* TmTbSi₂O₇ [C2]: r²SCAN (remark: 4f levels left out) calculated bandgap energy 5.41 eV